Crystal, Space group, Functional, Result
K4Np3TiS8, R-3m, r²SCAN+rVV10, local magnetic moment on Np 3.58 μB; local magnetic moment on Ti 1.02 μB
Pt3Pd2Ni, C2/c, DFT (r2SCAN), local magnetic moment on Ni 1.24 μB; local magnetic moment on Pd 0.29 μB
IrCrTi2, P4/mmm, DFT (r2SCAN), local magnetic moment on Ti -0.32 μB; local magnetic moment on Cr 1.57 μB; local magnetic moment on Ir 0.03 μB
La21Mn8Si7C12, Fm-3m, DFT (r2SCAN), local magnetic moment on Mn 1.75 μB; local magnetic moment on C -0.12 μB